Calculated properties

Q: What does BEEF-vdW give for orthorhombic ordered BaSe0.8Te0.2 in Immm?
A: The calculated smallest direct gap is 2.018 eV.